Relaxed structures from a DFT study of Te on As's site at the As core of the perfect 60° dislocation in GaAs (F-43m)

They can include metastable forms and reference structures, such as a clean host or a free molecule. Learned potentials proposed many of the starting structures, and made any amorphous part.

The defect in the dipole's cell (As287Ga288Te, charge +1), relaxed in r2SCAN:
576
Lattice="18.9511 -19.7375 -0.8986 22.6495 19.7375 0.508 0 0 16.0337" pbc="T T T"
As 24.825 -0.434 -0.228
As 23.017 -3.708 0.013
Ga 18.339 -2.881 -0.001
Ga 25.323 -2.87 0.015
Ga 23.18 -6.17 0.142
As 16.103 -3.754 0.085
As 20.635 -16.859 0.21
Ga 23.003 -16.01 0.206
As 23.177 -13.55 0.236
Ga 25.535 -12.759 0.25
As 25.606 -10.272 0.231
Ga 20.924 -9.449 0.223
As 20.874 -6.99 0.163
As 27.959 -6.921 0.208
Ga 16.269 -6.195 0.223
As 30.338 -3.435 0.19
Ga 16.119 -16.033 0.268
As 16.274 -13.579 0.327
Ga 18.575 -12.737 0.266
As 18.622 -10.283 0.267
Ga 27.953 -9.438 0.272
Ga 30.301 -5.99 0.273
Ga 14.069 -9.479 0.386
As 14.012 -7.056 0.39
Ga 11.647 -3.018 0.419
As 11.133 -0.639 0.394
As 11.787 -10.29 0.511
Ga 32.877 -2.738 0.495
Ga 9.476 -6.378 0.62
As 7.163 -7.053 0.724
As 9.474 -3.994 0.742
As 40.42 -0.435 0.664
As 33.501 -0.317 0.738
Ga 35.911 0.446 0.694
As 36.459 2.869 0.838
Ga 5.141 -2.901 0.87
Ga 8.032 0.079 1.045
Ga 1.186 0.442 1.048
Ga 32.139 3.97 1.008
Ga 34.445 7.043 0.961
As 5.617 -0.475 1.068
Te 8.859 2.714 1.129
As 29.904 3.109 1.144
As 32.133 6.358 1.06
Ga 27.566 7.073 1.24
Ga 29.816 10.276 1.163
Ga 11.662 3.577 1.293
As 11.349 6.06 1.258
Ga 13.697 6.96 1.332
As 13.671 9.467 1.278
As 27.525 9.493 1.257
Ga 25.325 13.573 1.339
Ga 25.451 3.741 1.413
As 18.416 6.155 1.41
As 25.318 6.186 1.353
Ga 20.722 6.983 1.405
As 20.673 9.443 1.377
Ga 16.018 10.284 1.351
Ga 22.977 10.276 1.351
As 23.023 12.732 1.38
As 16.069 12.768 1.355
Ga 18.429 13.561 1.397
As 25.48 16.024 1.417
As 14.459 -0.546 1.548
As 16.273 2.838 1.468
As 23.216 2.859 1.505
Ga 18.574 3.69 1.494
As 18.62 16.024 1.458
Ga 20.993 16.864 1.465
Ga 16.69 0.388 1.67
Ga 23.624 0.42 1.733
As 21.367 -0.441 1.751
As 28.275 -0.359 1.773
As 19.522 -3.716 2.025
Ga 21.797 -2.881 1.987
As 26.606 -3.657 2.064
Ga 14.939 -2.937 2.073
Ga 28.95 -2.771 2.122
Ga 30.27 0.903 2.066
Ga 19.527 -16.018 2.224
Ga 22.03 -12.727 2.246
As 22.09 -10.264 2.23
Ga 24.419 -9.449 2.226
As 17.421 -7.012 2.228
As 24.389 -6.975 2.162
Ga 19.699 -6.17 2.16
Ga 26.716 -6.136 2.187
As 17.196 -16.881 2.259
As 19.704 -13.561 2.263
Ga 15.18 -12.727 2.345
As 29.12 -10.313 2.297
Ga 17.482 -9.458 2.276
As 31.478 -6.884 2.31
As 15.199 -10.293 2.375
Ga 12.871 -6.266 2.412
As 12.753 -3.851 2.401
Ga 10.641 -9.525 2.538
Ga 33.857 -6.119 2.456
As 34.015 -3.635 2.506
As 10.616 -7.126 2.597
Ga 36.451 -2.861 2.57
As 36.967 -0.431 2.687
Ga 39.347 0.423 2.678
Ga 6.072 -6.22 2.753
Ga 8.457 -3.13 2.796
Ga 32.571 0.731 2.786
As 6.151 -3.787 2.853
Ga 35.462 3.79 2.862
As 35.54 6.212 2.943
As 2.253 -0.416 3.049
As 33.172 3.086 2.981
As 9.035 -0.756 3.113
Ga 4.624 0.427 3.099
As 5.162 2.864 3.116
Ga 30.998 7.114 3.088
As 30.967 9.515 3.145
Ga 28.764 3.903 3.165
As 7.754 6.14 3.169
As 28.721 6.31 3.227
Ga 7.552 3.676 3.288
Ga 10.149 6.9 3.256
As 24.115 9.453 3.348
Ga 12.493 10.326 3.263
Ga 26.396 10.3 3.278
As 26.424 12.736 3.327
Ga 13.169 0.217 3.436
As 12.732 2.709 3.361
As 26.601 2.912 3.423
Ga 15.047 3.651 3.446
As 14.899 6.134 3.362
As 21.889 6.159 3.414
Ga 17.227 6.975 3.402
Ga 24.167 7.005 3.362
As 17.188 9.45 3.364
Ga 19.517 10.267 3.382
As 19.573 12.731 3.399
Ga 21.901 13.563 3.395
Ga 24.424 16.883 3.442
As 19.776 2.859 3.525
Ga 22.049 3.704 3.495
As 22.091 16.022 3.46
As 17.905 -0.445 3.722
Ga 20.166 0.411 3.715
Ga 27.046 0.497 3.725
As 24.825 -0.434 3.781
As 23.017 -3.708 4.021
Ga 18.34 -2.881 4.008
Ga 25.323 -2.87 4.024
As 16.104 -3.754 4.096
As 20.628 -16.859 4.222
Ga 22.996 -16.017 4.233
As 23.183 -13.553 4.247
As 25.605 -10.264 4.243
Ga 20.924 -9.448 4.232
As 20.874 -6.989 4.172
As 27.959 -6.918 4.216
Ga 16.269 -6.195 4.233
Ga 23.18 -6.17 4.15
As 30.338 -3.434 4.198
Ga 16.119 -16.033 4.277
As 16.273 -13.579 4.335
Ga 18.575 -12.737 4.275
Ga 25.542 -12.747 4.275
As 18.622 -10.282 4.275
Ga 27.954 -9.434 4.284
Ga 30.302 -5.989 4.283
Ga 14.069 -9.479 4.394
As 14.013 -7.057 4.398
Ga 11.648 -3.019 4.425
As 11.14 -0.639 4.386
As 11.787 -10.289 4.519
Ga 32.877 -2.737 4.504
Ga 9.478 -6.382 4.631
As 7.163 -7.054 4.733
As 40.418 -0.436 4.674
As 33.501 -0.317 4.747
Ga 35.911 0.446 4.702
As 9.478 -3.999 4.758
As 36.459 2.869 4.846
Ga 5.163 -2.87 4.884
Ga 32.14 3.97 5.016
Ga 34.445 7.043 4.969
As 5.701 -0.449 5.088
Ga 8.119 0.321 5.085
Ga 1.184 0.441 5.062
As 32.133 6.358 5.069
As 8.824 2.733 5.175
As 29.904 3.11 5.152
Ga 27.566 7.073 5.249
Ga 29.816 10.276 5.172
Ga 11.374 3.477 5.292
As 11.325 6.015 5.271
Ga 13.669 6.934 5.342
As 13.663 9.451 5.287
As 27.525 9.493 5.266
Ga 25.331 13.583 5.348
Ga 25.451 3.742 5.422
As 18.416 6.155 5.421
As 25.318 6.186 5.362
Ga 20.722 6.984 5.414
As 20.674 9.444 5.386
Ga 16.01 10.276 5.36
Ga 22.978 10.279 5.36
As 23.027 12.736 5.389
As 16.066 12.763 5.364
Ga 18.426 13.558 5.407
As 25.497 16.036 5.428
As 16.277 2.837 5.489
As 23.216 2.859 5.515
Ga 18.577 3.691 5.508
As 18.619 16.022 5.467
Ga 20.992 16.863 5.476
As 14.451 -0.542 5.563
Ga 16.685 0.385 5.679
Ga 23.624 0.421 5.742
As 21.367 -0.44 5.761
As 28.275 -0.359 5.782
As 19.522 -3.715 6.035
Ga 21.797 -2.881 5.996
As 26.606 -3.656 6.072
Ga 14.936 -2.933 6.083
Ga 28.95 -2.77 6.13
Ga 30.27 0.904 6.073
Ga 19.524 -16.018 6.235
As 22.09 -10.264 6.238
Ga 24.418 -9.446 6.237
As 17.421 -7.011 6.237
As 24.388 -6.973 6.171
Ga 19.698 -6.169 6.168
Ga 26.716 -6.135 6.196
As 17.193 -16.881 6.269
As 19.705 -13.561 6.272
Ga 22.031 -12.727 6.252
As 29.119 -10.314 6.305
Ga 17.482 -9.457 6.285
As 31.477 -6.885 6.317
Ga 15.179 -12.727 6.354
As 15.199 -10.293 6.383
Ga 12.871 -6.265 6.42
As 12.751 -3.851 6.409
Ga 10.642 -9.526 6.547
Ga 33.856 -6.12 6.464
As 34.014 -3.636 6.514
As 10.617 -7.128 6.607
Ga 36.45 -2.862 6.578
As 36.966 -0.431 6.695
Ga 39.345 0.423 6.687
Ga 6.074 -6.215 6.761
Ga 8.458 -3.104 6.798
Ga 32.57 0.731 6.795
As 6.156 -3.782 6.862
Ga 35.462 3.79 6.87
As 33.172 3.086 6.989
As 35.54 6.211 6.951
As 9.045 -0.735 7.104
As 2.263 -0.417 7.055
Ga 4.638 0.435 7.088
As 5.196 2.863 7.117
Ga 30.999 7.114 7.096
Ga 7.641 3.623 7.163
Ga 28.764 3.903 7.174
As 7.758 6.114 7.173
As 28.721 6.31 7.236
As 30.967 9.515 7.154
As 12.674 2.708 7.326
Ga 10.136 6.899 7.252
Ga 12.49 10.324 7.27
Ga 26.397 10.302 7.286
As 26.426 12.738 7.335
Ga 13.147 0.234 7.443
As 26.602 2.912 7.431
Ga 14.998 3.642 7.439
As 14.887 6.126 7.369
As 21.889 6.16 7.423
Ga 17.217 6.97 7.41
Ga 24.168 7.006 7.371
As 17.184 9.446 7.372
As 24.116 9.455 7.356
Ga 19.514 10.265 7.39
As 19.573 12.73 7.407
Ga 21.901 13.563 7.403
Ga 24.427 16.886 7.448
As 19.777 2.858 7.536
Ga 22.05 3.704 7.504
As 22.094 16.021 7.468
As 17.902 -0.445 7.732
Ga 20.164 0.411 7.724
Ga 27.046 0.497 7.733
As 24.826 -0.434 7.789
As 23.017 -3.706 8.03
Ga 18.339 -2.88 8.017
Ga 25.323 -2.87 8.032
As 16.103 -3.752 8.105
As 20.636 -16.859 8.226
Ga 23.012 -16.022 8.222
As 25.605 -10.271 8.248
Ga 20.923 -9.448 8.239
As 20.873 -6.989 8.18
As 27.958 -6.918 8.224
Ga 16.268 -6.194 8.241
Ga 23.179 -6.168 8.158
As 30.338 -3.435 8.206
Ga 16.116 -16.032 8.285
As 16.273 -13.579 8.344
As 23.185 -13.556 8.252
Ga 25.547 -12.76 8.268
Ga 18.574 -12.736 8.282
As 18.621 -10.282 8.284
Ga 27.951 -9.434 8.289
Ga 30.301 -5.99 8.29
Ga 14.069 -9.479 8.403
As 14.013 -7.057 8.407
Ga 11.644 -3.019 8.433
As 11.134 -0.642 8.4
As 11.788 -10.292 8.527
Ga 32.877 -2.737 8.511
Ga 9.475 -6.375 8.636
As 7.163 -7.053 8.741
As 40.42 -0.436 8.68
Ga 35.909 0.446 8.71
As 9.472 -3.991 8.758
As 33.5 -0.317 8.755
Ga 5.165 -2.863 8.89
As 36.457 2.869 8.855
Ga 32.14 3.969 9.025
Ga 34.446 7.041 8.977
As 5.704 -0.445 9.088
Ga 8.128 0.326 9.083
Ga 1.188 0.442 9.063
As 32.133 6.357 9.077
As 8.822 2.739 9.154
As 29.905 3.109 9.16
Ga 29.816 10.276 9.18
Ga 11.358 3.457 9.288
As 11.318 6.006 9.27
Ga 13.657 6.929 9.347
Ga 27.566 7.073 9.257
As 13.661 9.448 9.294
As 27.525 9.493 9.274
Ga 25.452 3.742 9.43
As 18.412 6.153 9.427
As 25.319 6.186 9.37
Ga 20.719 6.983 9.421
As 20.673 9.443 9.394
Ga 16.007 10.274 9.367
Ga 22.977 10.279 9.368
As 23.028 12.736 9.397
As 16.065 12.761 9.372
Ga 18.426 13.557 9.414
Ga 25.331 13.584 9.356
As 25.5 16.037 9.435
As 16.258 2.836 9.484
As 23.219 2.859 9.522
Ga 18.563 3.689 9.511
As 18.62 16.021 9.475
Ga 20.993 16.863 9.482
As 14.445 -0.541 9.567
Ga 16.677 0.387 9.688
As 21.367 -0.441 9.769
As 28.276 -0.359 9.79
Ga 23.623 0.42 9.75
As 19.521 -3.715 10.043
Ga 21.797 -2.881 10.004
As 26.606 -3.657 10.081
Ga 14.934 -2.93 10.09
Ga 28.95 -2.77 10.138
Ga 30.27 0.903 10.083
Ga 19.523 -16.018 10.233
As 22.09 -10.264 10.245
Ga 24.418 -9.446 10.238
As 17.421 -7.011 10.245
As 24.388 -6.973 10.178
Ga 19.698 -6.169 10.177
Ga 26.716 -6.135 10.204
As 17.192 -16.882 10.274
As 19.704 -13.561 10.278
Ga 22.031 -12.727 10.253
As 29.119 -10.314 10.311
Ga 17.482 -9.457 10.293
As 31.477 -6.885 10.325
Ga 15.179 -12.726 10.362
As 15.199 -10.292 10.392
Ga 12.871 -6.265 10.429
As 12.751 -3.851 10.415
Ga 33.855 -6.121 10.471
As 34.014 -3.637 10.522
Ga 10.641 -9.527 10.553
As 10.617 -7.129 10.61
Ga 36.449 -2.862 10.585
As 36.965 -0.431 10.702
Ga 39.344 0.423 10.691
Ga 6.074 -6.215 10.768
Ga 8.458 -3.103 10.803
Ga 32.571 0.731 10.804
As 6.156 -3.782 10.867
Ga 35.462 3.79 10.88
As 33.172 3.086 10.998
As 35.54 6.211 10.961
As 9.045 -0.734 11.108
As 2.261 -0.417 11.06
Ga 4.635 0.434 11.083
As 5.193 2.862 11.119
Ga 7.639 3.623 11.133
Ga 30.999 7.113 11.105
Ga 28.764 3.903 11.182
As 7.756 6.114 11.175
As 28.721 6.309 11.244
Ga 10.135 6.898 11.246
As 30.967 9.514 11.162
As 12.671 2.706 11.329
Ga 12.49 10.323 11.276
Ga 26.396 10.302 11.294
As 26.425 12.738 11.343
As 26.602 2.912 11.44
Ga 14.996 3.641 11.443
As 14.886 6.125 11.373
As 21.889 6.159 11.43
Ga 17.216 6.969 11.417
Ga 24.167 7.006 11.378
As 17.184 9.445 11.38
As 24.116 9.454 11.364
Ga 19.514 10.264 11.398
As 19.572 12.729 11.415
Ga 21.901 13.562 11.41
Ga 13.146 0.233 11.452
As 19.776 2.858 11.537
Ga 22.049 3.704 11.509
As 22.093 16.021 11.476
Ga 24.427 16.885 11.454
As 17.901 -0.446 11.738
Ga 20.163 0.41 11.731
Ga 27.046 0.496 11.742
As 24.826 -0.434 11.798
As 23.017 -3.708 12.039
Ga 18.338 -2.88 12.025
Ga 25.323 -2.87 12.041
As 16.101 -3.753 12.111
As 20.625 -16.86 12.229
Ga 22.992 -16.018 12.209
Ga 20.924 -9.449 12.246
As 20.874 -6.989 12.189
As 27.959 -6.919 12.233
Ga 16.268 -6.194 12.249
Ga 23.18 -6.17 12.167
As 30.338 -3.435 12.215
Ga 16.119 -16.033 12.293
As 23.181 -13.554 12.257
Ga 18.575 -12.737 12.289
Ga 25.54 -12.747 12.261
As 18.622 -10.283 12.292
As 25.604 -10.264 12.252
Ga 27.953 -9.435 12.294
Ga 30.301 -5.989 12.298
As 16.273 -13.579 12.352
Ga 14.069 -9.478 12.412
As 14.012 -7.056 12.416
Ga 11.646 -3.021 12.44
As 11.131 -0.645 12.409
As 11.786 -10.289 12.536
Ga 32.877 -2.737 12.52
Ga 9.476 -6.385 12.641
As 7.162 -7.055 12.748
As 40.416 -0.437 12.686
Ga 35.911 0.446 12.719
As 9.477 -4.003 12.755
As 33.501 -0.317 12.764
Ga 5.162 -2.872 12.896
As 36.459 2.868 12.863
Ga 32.14 3.969 13.034
Ga 34.445 7.043 12.986
As 5.695 -0.45 13.088
Ga 8.106 0.322 13.078
Ga 1.181 0.44 13.064
As 8.82 2.734 13.132
As 32.133 6.358 13.086
As 29.904 3.11 13.169
Ga 29.816 10.275 13.188
Ga 11.371 3.475 13.289
As 11.324 6.013 13.27
Ga 27.566 7.072 13.265
As 13.662 9.45 13.301
As 27.524 9.492 13.282
Ga 25.451 3.741 13.438
As 18.415 6.154 13.433
As 25.318 6.186 13.378
Ga 13.668 6.932 13.354
Ga 20.721 6.983 13.429
As 20.674 9.444 13.402
Ga 16.009 10.275 13.375
Ga 22.978 10.279 13.376
As 23.027 12.735 13.405
As 16.065 12.762 13.38
Ga 18.426 13.557 13.422
Ga 25.33 13.582 13.364
As 25.497 16.035 13.442
As 16.276 2.835 13.479
As 23.216 2.859 13.53
Ga 18.575 3.689 13.515
As 18.618 16.021 13.483
Ga 20.991 16.863 13.488
As 14.447 -0.542 13.573
Ga 16.681 0.384 13.696
As 21.367 -0.441 13.776
As 28.275 -0.359 13.799
Ga 23.623 0.42 13.758
Ga 21.797 -2.881 14.012
As 19.521 -3.716 14.05
As 26.606 -3.657 14.089
Ga 14.934 -2.931 14.097
Ga 28.95 -2.771 14.147
Ga 30.27 0.903 14.091
Ga 19.527 -16.019 14.246
Ga 24.419 -9.449 14.249
As 24.389 -6.975 14.188
Ga 19.698 -6.17 14.185
Ga 26.716 -6.136 14.212
As 17.195 -16.882 14.284
As 19.704 -13.561 14.287
Ga 22.029 -12.727 14.261
As 22.09 -10.264 14.254
As 29.119 -10.316 14.321
Ga 17.482 -9.458 14.301
As 17.421 -7.012 14.253
As 31.477 -6.884 14.333
Ga 15.18 -12.727 14.371
As 15.199 -10.293 14.4
Ga 12.87 -6.264 14.438
As 12.749 -3.849 14.426
Ga 33.857 -6.12 14.479
As 34.014 -3.636 14.531
Ga 10.641 -9.525 14.563
As 10.615 -7.126 14.621
Ga 36.451 -2.861 14.594
As 36.967 -0.431 14.712
Ga 39.347 0.422 14.702
Ga 6.074 -6.217 14.776
Ga 8.469 -3.126 14.799
Ga 32.571 0.731 14.812
As 6.159 -3.783 14.874
Ga 35.462 3.79 14.887
As 33.172 3.086 15.006
Ga 7.538 3.675 15.002
As 35.54 6.212 14.969
As 9.076 -0.756 15.077
As 2.247 -0.418 15.066
Ga 4.615 0.423 15.074
As 5.152 2.861 15.119
Ga 30.998 7.114 15.113
Ga 28.764 3.903 15.191
As 7.751 6.137 15.177
Ga 10.147 6.897 15.245
As 30.967 9.515 15.17
As 12.724 2.705 15.308
As 28.721 6.31 15.252
Ga 12.493 10.325 15.283
Ga 26.397 10.301 15.302
As 26.601 2.912 15.448
Ga 15.04 3.646 15.441
As 14.896 6.131 15.381
As 21.889 6.159 15.438
Ga 17.225 6.974 15.424
Ga 24.167 7.005 15.386
As 17.187 9.449 15.388
As 24.116 9.454 15.373
Ga 19.517 10.266 15.406
As 19.572 12.73 15.423
As 26.425 12.737 15.351
Ga 21.9 13.562 15.418
Ga 13.159 0.218 15.47
As 19.776 2.858 15.547
Ga 22.049 3.704 15.519
As 22.09 16.021 15.483
Ga 24.422 16.882 15.459
As 17.905 -0.446 15.746
Ga 20.166 0.411 15.739
Ga 27.046 0.497 15.75
